Simulation summary

Compound & Case & Method & Remark & Result \\
\hline
monoclinic (P21/c) Hf0.5Zr0.5O2 with Sr on 3.12% of the cation sites and compensating vacancies on 1.56% of the O sites & clamped to the polar phase's (001) plane at -1% biaxial strain, in its own lowest orientation, one quasi-random Zr16Hf15SrO63 cell & HSE06 on r2SCAN+rVV10 geometries & not checked against measurements & highest filled level relative to the polar Pca21 film's (aligned at the anions) -0.04 eV; lowest empty level relative to the polar Pca21 film's (aligned at the anions) 0.11 eV \\
organosilicate glass (SiCOH) with CH2 as a quarter of its bridges (modelled as Si32C16O48H32) & reaction Si-C + HBr → Si-Br + H-C of one molecule with one Si-C bond, mean over 3 typical bonds & rev-vdW-DF2 on r2SCAN+rVV10 geometries & the same calculation in r2SCAN+rVV10 missed its lab check on reaction energies; the glass is a bond-switching model & reaction energy (from the free gas and the empty glass, negative if favourable) 0.38 eV \\
Si(100)-(2×1), with one H on each dimer atom & C atom (in C13H17HfO; bonded to 3 H and C; 3.8 Å above the adsorbate-free surface's top heavy atom) of the adsorbed product of the step Si-H* + Hf(MeCp)2Me(OMe) → Si-Hf(MeCp)2(OMe)* + CH4, coverage 0.85 per nm² & r2SCAN ΔSCF on r2SCAN+rVV10 geometries & not checked against measurements; the product may have lower forms & core-level C 1s binding-energy shift (relative to C bonded to 3 H and C in gaseous Hf(MeCp)2Me(OMe)) -0.34 eV \\
scission of SiH3CH3* into CH3* and SiH3* on Si-terminated MoSi2 (112) in its tetragonal form, precovered with 6.5 Br atoms per nm² & A = 1.24 nm² & harmonic transition-state theory on RPBE//rev-vdW-DF2 & the surface itself rearranges; the layer rearranges into a higher form than its reference, and a lower one may exist; the layer has a lower arrangement that the search missed & log10 of the backward rate constant in s⁻¹ (300 °C, per site at unit coverages) -11.1 \\
fluorinated anatase TiO2(101) surface bearing 10.3 F per nm² & reaction Ti* + 4 F* + SiI4(g) → Ti vacancy + TiF3I(g) + SiFI3(g) at a top Ti atom (originally bonded to 4 O and 2 F), cell area 1.16 nm² & rev-vdW-DF2//r2SCAN+rVV10 & r2SCAN+rVV10 missed its lab check on which materials etch & overall reaction energy per atom removed 2.71 eV \\
reaction [Rh(H2O)6]³⁺ + CH2N5⁻ ⇌ [Rh(CH3N5)(OH)(H2O)4]²⁺ + H2O in aqueous solution & ligand, in any protonation state: 5-aminotetrazolate & DLPNO-CCSD(T)/CBS//B3LYP-D4 plus ωB97M-V/SMD solvation with no outer waters & the same calculation in ωB97M-V/SMD missed its lab check; the method's mean absolute error on like measurements is 9.5 log units & log10 of the binding constant at 25 °C 22.3 \\
surface reaction RuCl2(CO)3_ad → RuCl(CO)3_ad + Cl_ad on Al-terminated RuAl(100) in the presence of 13.0 coadsorbed H per nm² & A = 1.07 nm² & optB88-vdW//rev-vdW-DF2 & the same calculation in rev-vdW-DF2 missed its lab check on clean surfaces' barriers; the layer rearranges into a higher form than its reference, and a lower one may exist; any barrier to entering the layer is left out & energy of the transition state relative to the gas-phase reactant -4.64 eV \\
amorphous InGaZnO_x (In/Ga/Zn molar ratio 2/3/1) & Ga atom (bonded to 4 O; 2.50 Å from the defect) at interstitial H (charge -1; as a hydroxyl; nearest metals Ga at 2.5 Å, In at 2.7 Å, In at 2.8 Å, In at 3.0 Å and Ga at 3.0 Å) & DFT (r2SCAN) & such values missed their lab check; a learned potential made the glass; it may ionize in a larger cell; metals trap two of the electrons, and in HSE06 such forms are almost never as stable as charge +1 & quadrupole coupling C_Q of ⁷¹Ga -23.1 MHz; field-gradient asymmetry η 0.44 \\